Ag₂GaRh in No. 123; DFT-PBEsol; elastic modulus C13: 114.5 GPa; elastic modulus C33: 214.5 GPa; elastic modulus C44: 70.93 GPa; ħω_p (directional average): 4.639 eV; ab-plane unscreened plasma frequency: 5.283 eV; Drude plasma frequency for light polarized along c: 2.958 eV
Al₂AsO₈P in No. 65, +3.6% shear, axes [001] and [100]; DFT-HSE06; mean distance to the closest neighbouring atom: 1.741 Å; shortest P–neighbor distance in the first coordination shell: 1.686 Å; longest P–neighbour distance in the first coordination sphere: 1.734 Å
Ir₂Si in No. 139, cell parameters taken from Pt₂Si; DFT-HSE06; calculated energy band gap: 0.00 eV
Ca3Ag in P-6m2; MACE-MPA-0 (machine-learned potential); min. optical phonon freq. at Γ (imag. as negative): 57.95 cm⁻¹
Bi₂O₆SrZr in No. 146, at 8 gigapascals; DFT-PBEsol (remark: without LO-TO splitting); maximum zone-center phonon frequency (no LO-TO splitting): 640 cm⁻¹
Ni8Sn in I4/mmm, -3% biaxial strain in the (001) plane; SevenNet-l3i5 (machine-learned potential); mean atomic volume: 11.5 Å3/atom
Pb₃Se₄Sn in No. 12; HISS; calculated direct band gap: 0.545 eV
moganite (O₂Si), ε_biax = +1.5% in the (100) plane; DFT-r2SCAN; total energy per atom referenced to zero strain: 1.009 meV atom⁻¹; mean biaxial stress (tension positive): 0.829 GPa